Crystal, Space group, Case, Functional, Remark, Initial-state contribution to the Zr 3d core-level shift relative to the perfect crystal [eV]
monoclinic O2Zr, P21/c, "carbon–carbon complex (C_O–C_O), charge -2, on the O site with 4 Zr at 2.15 to 2.27 Å and the O site with 3 Zr at 2.05 to 2.16 Å, atom: Zr with 5 O at 2.04 to 2.51 Å and 2 C at 2.13 to 2.19 Å, 2.1 Å from the defect", r²SCAN ΔSCF, "such values missed their lab check, which had only other elements", -1.65